{"compound": "WN", "space_group": "Pm-3m", "system": "(110) surface", "method": "r2SCAN", "E_surf [J/m^2]": 2.46}
{"compound": "Mn2ZnN", "space_group": "#63", "method": "r2SCAN", "formation energy from the elements [eV/atom]": -0.39}
{"compound": "In4Nb3O6", "space_group": "#187", "method": "r2SCAN+rVV10", "area-averaged γ of the equilibrium crystal shape (ECS) [J/m^2]": 0.89, "Wulff area ratio A_{hkl}/A_total for the dominant form [%]": 55, "flatness of the Wulff polyhedron": 2.35, "elongation of the Wulff shape": 1, "Wulff shape sphericity Ψ": 0.79, "formation energy of a 5-nanometer particle [eV/atom]": -1.800}
{"compound": "V2SiTe4", "space_group": "#2", "method": "r2SCAN+rVV10", "volumetric mass density [g cm⁻³]": 6.26, "decomposition energy (negative if stable) [meV atom⁻¹]": 67, "energy of cohesion [eV/atom]": 3.94}
{"compound": "HfZrO4", "space_group": "P21", "method": "r2SCAN", "magnetic moment [μB per atom]": 0.00}
{"compound": "TaWPt2(111)", "space_group": "#123", "method": "r2SCAN", "electron work function [eV]": 5.01}
{"compound": "Cr3B2", "space_group": "Cmmm", "system": "(041) surface, no spin", "method": "r2SCAN", "E_surf [J/m^2]": 3.39}
{"compound": "Ta9S", "space_group": "#38", "method": "r2SCAN+D4", "formation energy from the elements [eV/atom]": -0.18}
{"compound": "Zr15Ag2Hg2Sb", "space_group": "#84", "method": "r2SCAN+rVV10", "formation energy from the elements [eV/atom]": -0.21}
{"compound": "Be3Al2N4", "space_group": "#194", "method": "HSE06", "computed direct band gap [eV]": 6.09, "volumetric mass density [g cm⁻³]": 2.99, "decomposition energy (negative if stable) [meV atom⁻¹]": 132}
{"compound": "Cs16Ag7Bi8InBr48", "space_group": "R-3", "method": "HSE06", "average volume per atom [Å3/atom]": 38.0}
{"compound": "Ba3Lu4O9", "space_group": "#146", "method": "r2SCAN", "volumetric mass density [g cm⁻³]": 8.07, "decomposition energy (negative if stable) [meV atom⁻¹]": -12, "energy of cohesion [eV/atom]": 6.55}